Computed values

* HfTaNiSi2 (C2/m), (010) surface, 5.7 Å film: SOGGA density of states within about 0.2 eV of the Fermi level 0.834 states/eV per atom
* ordered Hf2.5Ti0.5Si2 (P4/m): MS2 (remark: doubtful: it includes the strain energy of another functional's geometry) energy of formation -0.73 eV/atom
* Sn4Pt (P4/nbm): GGA-PBEsol (remark: doubtful) density of states within about 0.2 eV of the Fermi level 0.431 states/eV per atom
* alpha-dicobalt silicide, (110) surface, 5.8 Å thick film: GGA-PBEsol calculated band gap 0.00 eV; vs measured: bulk Co2Si (Pnma): band gap = 0 eV (metallic, no gap)